## HfO2 (Pca21), N on O's site next to Sr on Hf's site, charge 0, spin 1/2, on the O site with 3 Hf at a mean 2.10 Å, about C1 symmetry, nucleus: O with 3 Hf at 1.99 to 2.18 Å, 2.72 Å from the atom with the most spin
hybrid DFT (HSE06) results
remark: the electron may be partly the host's own
net p spin on the atom (in its PAW sphere): 0.014 electrons

## cubic GaAl3P4 (No. 215), S_P, atomically ordered alloy
DD-RSH-CAM results
remark: a further charge may be stable; this method missed its lab check
highest stable charge: 1 e
lowest stable charge: 0.00 e

## α-cristobalite SiO2(101) with 4.9 single silanols per nm², etch step (*NH)Si(CH3)3 + HF(g) → *NH2 + SiF(CH3)3(g) (HF breaking the last Si-N back bond), 1.63 nm² cell
transition-state theory on HSE06-D3(BJ)//r²SCAN+rVV10 with a CCSD(T) cluster correction results
remark: r2SCAN+rVV10 missed its lab check on barriers; a higher saddle may lie on the way; the saddle covers only a later part of the step
log10 of the rate of crossing the barrier in s⁻¹ (from the gas at 1 Torr, per free site, 25 °C): 1.7
log10 of the rate of crossing the barrier in s⁻¹ (from the gas at 1 Torr, per free site, 250 °C): 1.6
log10 of the rate of crossing the barrier in s⁻¹ (from the gas at 1 Torr, per free site, 600 °C): 1.5

## γ-InSe (R3m) with As on 3.12% of the Se sites (5.3×10²⁰ cm⁻³), bulk layered crystal, periodic array of neutral dopants, site beside 3 In (in its layer's lower half, along z), at the undoped r2SCAN+rVV10 lattice, site symmetry 3m, no spin-orbit coupling
TASK on r²SCAN+rVV10 geometries results
remark: the same calculation in HSE06 missed its lab check; another form is close in energy, and other methods may prefer it
rise of the absorption edge: 0.467 eV

## the aqueous cleavage of the Ga-O bond of Ga(OH)2(H2O)-OGa(OH)2(H2O) (a cluster model of Ga2O3) by NH2OH (by its O), 3 further explicit waters, etchant at 1 mol/L, a path on which the metal first binds the new group
ωB97M-V/SMD//B3LYP-D4 results
remark: this method missed its lab check; the metal has fewer neighbors than in many solids, so may react far more easily than its film; the metal may hold too few waters; ωB97M-V's barriers on metals are below measured ones; forms with a further bridge, which can be much lower, were left out
Gibbs energy barrier at 25 °C (largest rise from the reactants or any minimum reached first): 29.9 kJ/mol
log10 of the Eyring rate per bond in s⁻¹ (25 °C, 1 mol/L of etchant): 7.6

## substitutionally I-doped w-CdSe (P6₃mc), I_Se at 2.78% site fraction of the Se sublattice, 4.9×10²⁰ cm⁻³, neutral dopants in a periodic supercell, lattice constants fixed at the undoped r2SCAN+rVV10 values, without SOC
DFT (r2SCAN) results
remark: the same calculation in HSE06 missed its lab check
optical effective mass along c (undoped host with as many electrons in rigid bands): 0.311 m_e
optical effective mass perpendicular to c (undoped host with as many electrons in rigid bands): 0.345 m_e

## 2H-molybdenum(IV) selenide, Rh_Mo
DD-RSH-CAM results
distance from the Rh atom to its nearest neighbour, Se (charge +1): 2.43 Å
displacement of the Rh atom from the lattice site (charge +1): 0.29 Å
distance from the Rh atom to its nearest neighbour, Se (charge 0): 2.44 Å
displacement of the Rh atom from the lattice site (charge 0): 0.27 Å
distance from the Rh atom to its nearest neighbour, Se (charge -1): 2.44 Å
displacement of the Rh atom from the lattice site (charge -1): 0.28 Å

## bixbyite diindium trioxide, (Mg_In + N_O) complex, most stable configuration of each charge state
DD-r²SCAN results
remark: the pair may not be bound; not checked against measurements
relaxation volume (charge -1, Fermi level at the valence band top): -0.6 Å³
relaxation volume (charge -1, Fermi level at the conduction band bottom): -6.3 Å³

## 4H-SiC(0001):OH (1 OH per top Si), gain peak (mostly the bend of OH bonded to Hf and Si) in the infrared difference spectrum (after less before, reacting groups only, field normal to the surface, 20 cm-1 line width) of the step O-H* + Hf(NMe2)4 → O-Hf(NMe2)3* + HNMe2, cell area 1.0 nm²
r²SCAN+rVV10 results
remark: not checked against measurements; an idealized termination; the product may have lower forms
infrared intensity gained (per cell, as that of one line of the same height): 76 km/mol

## F-covered monoclinic ZrO2(-111), 18.0 F atoms/nm², reaction Zr(PMe3)* + 4 F* → Zr vacancy + ZrF4(PMe3)(g) at a top Zr atom (originally bonded to 6 F; already out on the surface, 6.4 Å from its lattice site), on a reconstructed surface, cell area 1.33 nm²
RPBE//r²SCAN+rVV10 results
remark: not checked against measurements; a state may be metastable; the surface has many rebuilt forms, and lower ones may exist; the surface is metastable, as it has a lower form
desorption energy of the etch product: 0.68 eV

## amorphous In-Ga-Zn-O (In:Ga:Zn = 2:3:1), O atom (bonded to 1 In, 1 Ga and 1 Zn; 2.04 Å from the defect) at interstitial H (charge +1; as a hydroxyl; nearest metals In at 2.5 Å, In at 2.6 Å, In at 2.8 Å, In at 2.9 Å and Ga at 3.1 Å)
DFT (r2SCAN) results
remark: not checked against measurements; a learned potential made the glass; without the cell's charged background, about 0.2 eV higher per unit of positive charge; with the core hole its sign may differ
initial-state O 1s binding-energy shift (relative to its element's mean in the defect-free film): -0.50 eV
initial-state O 1s binding-energy shift (relative to the same atom without the defect): 0.24 eV

## Al2O3/GaN(0001) with O_N near the interface, 1.1 Å into GaN from interface 2, N-face GaN (000-1) / Al2O3, mixed 1 Al, 3 Ga coordination
hybrid DFT (HSE06) results
remark: one site in one model
net spin moment (charge state -1): 0.00 μB
length of the O atom's shortest bond, to Al (charge state -1): 1.785 Å
intrinsic atomic orbital (IAO) charge of the O atom (charge state -1): -0.83 e